tetragonal SrIrGe3 (I4mm, no. 107) by GGA-PBEsol → density of states within about 0.2 eV of the Fermi energy 0.340 states/eV per atom
Ga2S2Te (I41md), Sn substituting for S, 1 in 16 by HSE → theoretical largest gap near EF 1.803 eV, theoretical gap between the highest occupied and lowest unoccupied levels 1.803 eV
trigonal Si3C (P-3m1, no. 164), neutral antisite C on the Si sublattice (next to 3 C), Si-rich case, periodic cell with 32 atoms by PBEsol+D3(BJ) (remark: doubtful: it includes the strain energy of another functional's geometry) → E_f 3.77 eV
tetragonal CrPt9Ga2 (P4/mmm, no. 123), substitutional Ge on the Ga site, sublattice concentration 1/8 by r²SCAN → density of states within about 0.4 eV of the Fermi energy 0.740 states/eV per atom, degree of spin polarisation around EF 27.81 %, total spin moment per cell 11.74 μ_B, maximum spin magnetic moment on a single atom 3.219 μ_B
rhombohedral platinum(IV) sulfide (R-3m, no. 166), 2D sheet, 3-layer by r2SCAN+D3(BJ) → E_vac − E_CBM 4.81 eV
M'-YTaO4 (P2/c), Sn substituting for Y, 1 in 4 by r²SCAN → a 5.112 angstrom, unit cell dimension b 5.541 angstrom, length of lattice vector c 5.285 angstrom, mean distance between the dopant and its 8 nearest neighbours 2.421 angstrom, ΔV/V (per-atom volumes) 1.082 %
orthorhombic Sn3ZnO4 (Amm2, no. 38), 2D sheet, 3-layer by optB86b-vdW+U → theoretical lowest direct bandgap 1.428 eV
calcium titanate-type magnesium aluminum oxide, substitutional As on the O site (next to 4 Al), sublattice concentration 1/40 by HSE → substitution energy 10.91 eV